formula & system & theory & remark & E_B(Hf 4f7/2) (adsorbate-free surface E_vac = 0, calibrated to one experimental line) [eV] \\
\hline
hydroxylated monoclinic HfO2(-111), with 2.3 terminal OH, 2.3 bridging OH and 2.3 H2O per nm² & surface Hf atom (bonded to 6 O, and to O of the adsorbate; 1.9 Å below the adsorbate-free surface's top heavy atom) beside intact adsorbed RuO4, coverage 0.76 per nm² & r2SCAN ΔSCF on r2SCAN+rVV10 geometries & its lab check passed, but had no case like this; its calibration, in a metal, may not carry over; a bond of the surface opens; less sure for a transition metal in a compound & 20.95 \\